Heusler ScPd<sub>2</sub>Al
functional: PBEsol, at 300 K with vibrations
atomic volume at 300 K with phonon contributions (PBEsol): 15.87 Å^3/atom